First-principles data

According to r2SCAN+rVV10, the reaction NH2* + HCOOH → O2CH* + NH3 (surface group's replacement) on (10-10) face of GaN with all outermost Ga singly NH2-terminated and all outermost N singly H-terminated (slab area 0.99 nm² per cell) (remark: not checked against measurements; a barrierless path may exist; a higher saddle may lie on the way; the saddle covers only a later part of the step; the saddle covers only part of the step) has a reverse barrier (from the adsorbed products) of 0.61 eV. According to r2SCAN, a regular Si-O bond near the interface of SiO2 on the polar faces of 4H-SiC (0.1 Å into the amorphous SiO2 from interface 1, the Si face, (0001), of 4H-SiC against SiO2, total charge 0, reaction: Si-O + H2O → Si-OH + H-O) (remark: one path at one site in one model; the bonds that change differ from those named; the climb out of an intermediate well exceeds this barrier; more than one step, with one saddle converged; not checked against measurements) has a reverse barrier of 0.18 eV.